{"compound": "orthorhombic CsCd2Cl5", "space_group": "Cmcm, #63", "method": "r²SCAN+rVV10 shifted to the HSE06 gap", "refractive index at long wavelengths": 1.80, "electronic permittivity": 3.25, "refractive index at 589 nm": 1.84, "birefringence at long wavelengths": 0.030, "birefringence at 589 nm": 0.033, "Abbe number": 35}
{"compound": "Mn3PtS8", "space_group": "R-3m", "method": "r²SCAN+rVV10 shifted to the HSE06 gap", "refractive index at long wavelengths": 3.66, "electronic permittivity": 13.4, "refractive index at 589 nm": 3.74, "birefringence at long wavelengths": 0.853, "birefringence at 589 nm": 1.021, "onset of direct absorption at 1 per μm [eV]": 1.37}
{"compound": "cubic MnNbF6", "space_group": "Fm-3m, #225", "method": "r²SCAN+U", "net moment [μB/atom]": 0.00}
{"compound": "trigonal BaCaCu2As2", "space_group": "P-3m1, #164", "method": "DFT-r2SCAN", "mean Bader charge (Ba) [e]": 1.29, "mean Bader charge (Ca) [e]": 1.44, "mean Bader charge (Cu) [e]": -0.10, "mean Bader charge (As) [e]": -1.26}
{"compound": "monoclinic Cs4MnCl6", "space_group": "Cc, #9", "method": "r²SCAN+U+rVV10", "energy of formation [eV/atom]": -2.08}
{"compound": "Rb4BiPa3O12", "space_group": "Im-3m", "method": "DFT-r2SCAN", "energy of formation [eV/atom]": -2.84}
{"compound": "orthorhombic La4GaBiO", "space_group": "Cmcm, #63", "method": "r²SCAN+rVV10", "volume [Å³/atom]": 28.8}
{"compound": "triclinic Ge13Si16P3", "space_group": "P1, #1", "method": "DFT-r2SCAN", "electrons per atom (filled shells, P 3p)": 3.5, "band centre from the Fermi level (filled shells, P 3p) [eV]": -5.68}